formula	space group	functional	ratio of absorption cross-section to particle volume for a small sphere suspended in water at wavelengths of 400 to 700 nm [μm²/μm³]	ratio of absorption cross-section to particle volume for a small sphere suspended in water at wavelengths of 700 to 1350 nm [μm²/μm³]
BaAu₃Ge	P4/nmm	DFT (r2SCAN)	20	6.8
CoZnAs	P4/nmm	DFT (r2SCAN)	11	8.3
Ag₃Br₄	I4₁/amd	r2SCAN+rVV10	6.7	14
La₆In₅Ga	Cmmm	DFT (r2SCAN)	18	3.9
BaMg9Rh2	I41/amd	DFT (r2SCAN)	22	4.6
HfNbCu₂Sn₄	P4mm	DFT (r2SCAN)	11	3.2
CaIr₄Ge₂	P4₂/mnm	DFT (r2SCAN)	11	3.9
Ta₃V₈Ir	R3m	DFT (r2SCAN)	11	3.0